First-principles data

| compound | space group | functional | formation energy referenced to the R3m phases of CuInTe2 and AgInTe2 [meV/atom] |
|---|---|---|---|
| CuAgIn2Te4 | Pm | PET-MAD-S 1.6 (machine-learned potential) | -1.212 |